Calculated properties

Crystal & Symmetry & Case & Method & Remark & Result \\
\hline
HfB2 & P6/mmm & Ti on Hf's site & r²SCAN & not checked against measurements; may not be converged with the cell's size & defect formation energy of dissolved Ti, chemical potentials fixed by bulk Ti and bulk Hf 0.11 eV \\
reconstructed amorphous SiO2 with free OH, plus 2.8 HCl per nm² & - & recoil ejection of H from the surface, kick along the outward normal to the H atom and not to its ligands, which has 1 H-Cl bond to the surface or its ligands and lies 0.90 Å below the highest atom, 1.45 nm² cell at 0 K & HSE06 on r2SCAN geometries & not checked against measurements; a learned potential made the glass & rigid dissociation energy for loss of neutral H (no atoms relaxed) 4.71 eV \\
Si2CN4 & Aea2, orthorhombic & Ir-on-Si substitution & HSE & spin-orbit coupling matters here, and is left out; less sure for a partly filled d or f shell; the carriers may be the host's own; a charge may not be stable; the host's gap may be too narrow & (2−/3−) charge transition level above the VBM 4.73 eV; (2−/3−) charge transition level below the CBM 1.05 eV; (3−/4−) charge transition level above the VBM 5.41 eV; (3−/4−) charge transition level below the CBM 0.37 eV \\
CdI2-type HfS2 & - & Ag-on-Hf substitution, Δμi = 0 for all elements, relative to the elemental phases & rev-vdW-DF2 with HSE06 band edges & not checked against measurements & midgap formation energy 6.23 eV; equilibrium charge state for a mid-gap Fermi level -1 e \\
gaseous Hf(NMe2)3(OSiH3)⁻ & - & doublet, anion of: tris(dimethylamido)(siloxo)hafnium & ωB97X-D3(BJ) & the ion is at best metastable & widest angle at hafnium between Hf–N and Hf–O bonds 166 degrees \\
diffusion of the interstitial F along the Σ3 (112)[1-10] symmetric tilt grain boundary in CsCl-type RhAl & - & - & r²SCAN & not checked against measurements & [1-10] migration barrier 1.23 eV; [11-1] migration barrier 1.54 eV; lowest-direction migration energy relative to bulk 0.56 eV; migration barrier in the easiest direction minus the bulk's, plus the segregation energy -0.93 eV \\
Al(CH3)3 adsorbed on Mo(321) already carrying 10.8 F adatoms per square nanometre & - & A = 1.11 nm² & r2SCAN+rVV10//rev-vdW-DF2 & the same calculation in rev-vdW-DF2 missed its lab check on clean surfaces; a pose with a barely broken bond is lower; an adsorbed state may be short-lived; it may split as it lands & adsorption energy, with more negative values meaning stronger binding -0.80 eV \\
amorphous indium zinc oxide with an atomic In:Zn ratio of 1:2 & - & O atom (neighbours Zn at 1.97 Å (which has 4 O), Zn at 1.97 Å (5 O), In at 2.16 Å (5 O), In at 2.21 Å (5 O); 3.61 Å from the defect) at an O vacancy (charge +2; the missing O was bonded to 2 In and 2 Zn; nearest metals Zn at 2.1 Å, Zn at 2.3 Å, In at 2.4 Å, In at 2.4 Å and Zn at 2.8 Å) & LAK with a full core hole on r2SCAN geometries & such values missed their lab check; a learned potential made the glass; includes a lasting rearrangement of the glass & O K-edge absorption onset shift relative to the same atom without the defect -0.01 eV; change in oxygen K-edge X-ray absorption centroid energy from that of the same atom without the defect 0.05 eV \\
GaN & - & complex formed by a N vacancy and a Mn-on-Ga substitution, charge -1, spin 2, about C1 symmetry, nucleus: Ga with 3 N at 1.96 to 2.00 Å, 2.82 Å from the atom with the most spin & PBEsol on HSE06 geometries & may be spin-contaminated & site spin magnetisation (Voronoi-cell integration) -0.008 electrons \\
CaF2 & Fm-3m, cubic & complex formed by an Y-on-Ca substitution and a Na-on-Ca substitution, charge 0, atom: Y with 8 F at 2.22 to 2.30 Å, part of the defect & r²SCAN & - & QTAIM atomic charge of Y in the ground state 2.40 e \\
rupture of the Si–N bond of SiF3-NHSiH3 (a molecular model of silicon nitride) by the HF2⁻ anion together with the NH4⁺ cation in water & - & associative mechanism, 3 additional explicit waters, preformed etchant complex at 1 mol/L & r2SCAN-D4/SMD//B3LYP-D4 & this method missed its lab check & Gibbs free energy change from the separated reactants to the fourth intermediate (an adduct) at 25 °C -57.7 kJ/mol; ΔG of TS5 (Si–N cleavage) vs. separated reactants at 25 °C -26.8 kJ/mol \\
lone Mo adatom on the Mn-alloyed Al(111) surface, with Mn in 25% of top-layer sites & - & - & transition-state theory on r2SCAN+rVV10 & not checked against measurements; the adatom is metastable, as it's lower once it enters or rearranges the surface; the adatom is partly embedded, or the surface buckles under it; the added element's arrangement is assumed; the prefactor is assumed, and may be tenfold off & adatom-surface atom exchange rate per path at 25 °C 1.4e+06 s⁻¹; adatom-surface atom exchange rate per path at 100 °C 3.8e+07 s⁻¹; adatom-surface atom exchange rate per path at 250 °C 1.8e+09 s⁻¹; adatom-surface atom exchange rate per path at 400 °C 1.6e+10 s⁻¹ \\